First-principles data

At the r2SCAN+rVV10 level, the neutral H_i defect in FeZnSnO4 (space group Imma, no. 74) (28-atom cell, from the pure elements) (remark: doubtful: it includes the strain energy of another functional's geometry) shows an energy of formation of 1.38 eV.

According to MACE-MPA-0 (machine-learned potential), tetragonal YNbO4 (space group I41/a, no. 88) has an E_form of -3.27 eV per atom.

At the r²SCAN level, the Si_C defect in Ti4AuZnC2 (space group P-6m2, no. 187) (1 in 8) shows a lattice constant a of 3.107 Å, a cell length c of 13.62 Å, a ⟨d⟩ from the doped site to its 6 NNs of 2.332 Å and a relative change in mean atomic volume of 3.430 %.

According to GGA-PBEsol, YScGe4 (space group P2/c) has a calculated E_gap of 0.00 eV.

According to PET-MAD-S 1.6 (machine-learned potential), Rh2B (space group Pnnm) (remark: doubtful: it relaxed to a cell whose proportions differ from the given one's by over 8%) has a Voigt–Reuss–Hill shear modulus of 66.03 GPa, an isotropic Young's modulus in the Voigt–Reuss–Hill (VRH) scheme of 181.7 GPa, a Poisson's ratio (Voigt–Reuss–Hill average) of 0.376, a longitudinal sound velocity vl (polycrystalline) of 5.731 km/s, a polycrystalline shear wave velocity of 2.555 km/s and a Debye temperature derived from elastic moduli of 376.4 K.

According to GGA-PBEsol, Y3In3ZrTe8 (space group R-3m) has a C33 of 49.86 GPa, a C44 of 28.40 GPa and a Poisson's ratio (Voigt–Reuss–Hill average) of 0.189.

At the r2SCAN+SOC level, the Zr_Hf defect in HfTi5AlC3 (space group R3m, no. 160) (1 in 4) shows a DOS near EF (about ±0.4 eV) of 0.478 states/eV per atom.

According to HSE12s, the S_Te defect in Sc2SbTe (space group P4/mmm, no. 123) (1 in 8) (remark: doubtful) has a DOS near EF (about ±0.4 eV) of 0.359 states/eV per atom.

At the HSE level, the (10-11) surface of BaCa2P2 (space group P-3m1, no. 164) (3.6 Å film) shows a ⟨dNN⟩ of 2.964 Å, a film thickness measured between the outermost atomic centers of 2.140 Å and a shortest interatomic distance of 2.843 Å.

At the GGA-PBEsol level, Ba2NiP (space group R3m, no. 160) shows a lattice constant a of 4.090 Å, a cell length c of 25.65 Å, a density of 4.884 g/cc, a ⟨dNN⟩ of 2.752 Å and a shortest interatomic distance of 2.362 Å.

At the GGA-PBEsol level, As substituting for Ni in CuAl2-type Ta2Ni (space group I4/mcm) (1 in 8) shows a DOS near EF (about ±0.4 eV) of 0.859 states/eV per atom.

According to HSE, the (010) surface of TiCoSi (space group P21/m) (5.5 Å film) has a vacuum work function of 4.53 eV.